Computed values

We ran r²SCAN+rVV10 on Si-doped t-Hf0.75Zr0.25O2 (P42/nmc, 3.12% Si on cation sites) (stress-free, one quasi-random Hf23Zr8SiO64 cell) (remark: the tetragonal cell is distorted, and is tetragonal only on average; the atoms moved further after the cell was relaxed, which leaves some stress) and found that its Born effective charge Z* of Si (average) is 3.85 e, its Born effective charge Z* of Hf (average) is 5.25 e, its Born effective charge Z* of Zr (average) is 5.34 e and its Born effective charge Z* of O (average) is -2.61 e.